DFT results

Task: estimate the r²SCAN result for cubic CuAgZn$_2$ (Fm$\bar{3}$m).
Answer: magnetic moment per atom 0.0 μB/atom

Q: What does r²SCAN give for zinc-blende beryllia?
A: The highest piezoelectric coupling k² for thickness-longitudinal vibration is 0.0 %, the d$_{33}$,max is 0.1 pC/N, the piezoelectric coefficient e$_{33}$ along the direction of its maximum is 0.06 C/m², the largest transverse piezoelectric stress coefficient e$_{31}$,f of a film clamped in plane is 0.05 C/m², the g$_{33}$,max is 2.2 mV m/N and the highest thin-film figure of merit for energy harvesting (e31,f²/ε) is 0.0 GPa.

Task: estimate the GGA-PBEsol result for tetragonal YAu$_2$Si$_2$ (I4/mmm).
Answer: density 9.94 g/cm3, energy above the convex hull of competing phases -21 meV/atom and density of states at the Fermi level 0.24 per eV per atom

Q: What does an independent-particle absorption spectrum (r²SCAN, shifted to G0W0's gap) give for rhombohedral Li$_3$YS$_3$ (R$\bar{3}$) (gap: G0W0, wavelength: 193, thickness: 500)?
A: The calculated absorption onset relative to the band gap is 0.34 eV, the optical constant n at 193 nm is 2.09 and the birefringence Δn at 193 nm is 0.346.